Simulation summary

Crystal; Space group; System; Theory; Result; expt.
rhombohedral LiAlSe2 (lithium aluminum diselenide); R-3m; -; DFT (PBEsol); "n_avg (long-wavelength limit, mean over directions) 2.700; ne − no -0.257"; -
ScAlO3; P21/m; -; DFT (PBEsol); n_avg (long-wavelength limit, mean over directions) 1.889; -
BaMg2As2O8; R-3; -; DFT (PBEsol); "n_avg (long-wavelength limit, mean over directions) 1.801; ne − no -0.022"; -
LaTlS2; R3m; -; DFT (PBEsol); "n_avg (long-wavelength limit, mean over directions) 2.737; ne − no 0.141"; -
rhombohedral BaB2GeO6; R-3; -; DFT (PBEsol); "n_avg (long-wavelength limit, mean over directions) 1.827; ne − no -0.111"; -
tetragonal LuGe2NbO8; I-4; -; DFT (PBEsol); "n_avg (long-wavelength limit, mean over directions) 2.318; ne − no -0.110"; -
trigonal Sc2O2Se; P-3m1; -; DFT (PBEsol); n_avg (long-wavelength limit, mean over directions) 2.705; -
hexagonal LaCsTe2; P6_3/mmc; -; DFT (PBEsol); n_avg (long-wavelength limit, mean over directions) 2.522; -
KHf2N3; P-3m1; -; DFT (PBEsol); "n_avg (long-wavelength limit, mean over directions) 2.717; ne − no -0.669"; -
monoclinic ZrSiN2O; Cc; -; DFT (PBEsol); n_avg (long-wavelength limit, mean over directions) 2.098; -
InPSSe3; P1; -; DFT (PBEsol); n_avg (long-wavelength limit, mean over directions) 2.755; -
SrCa2S3; P-3m1; -; DFT (PBEsol); "n_avg (long-wavelength limit, mean over directions) 2.260; ne − no 0.004"; -
Rb2Na2STe; P4mm; -; DFT (PBEsol); n_avg (long-wavelength limit, mean over directions) 2.015; -
zinc-blende aluminum monophosphide; F-43m; -3% biaxial strain parallel to (111); DFT (r2SCAN); "n_avg (long-wavelength limit, mean over directions) 2.709; ne − no 0.042"; unstrained AlP (zincblende, F-43m): refractive index = 3 (300 K)
trigonal SnCaTeO6; P312; -; DFT (PBEsol); "n_avg (long-wavelength limit, mean over directions) 1.912; ne − no -0.193"; -
trigonal Sr2TeCl2; P-3m1; -; DFT (PBEsol); "n_avg (long-wavelength limit, mean over directions) 2.048; ne − no -0.098"; -